Computed values

beta-Tl$_2$TeO$_3$; G₀W₀@r2SCAN; calculated difference between the direct and fundamental G0W0 band gaps without excitonic effects: 0.00 eV
ZrO$_2$ in Pca2$_1$, No. 29; G₀W₀@r2SCAN; calculated difference between the direct and fundamental G0W0 band gaps without excitonic effects: 0.15 eV
Zr$_3$Sr$_4$O$_{10}$ in Pbca, No. 61; G₀W₀@r2SCAN; calculated difference between the direct and fundamental G0W0 band gaps without excitonic effects: 0.06 eV
Nb$_2$Ba$_5$O$_{10}$ in Cmc2$_1$, No. 36; G₀W₀@r2SCAN; calculated difference between the direct and fundamental G0W0 band gaps without excitonic effects: 0.02 eV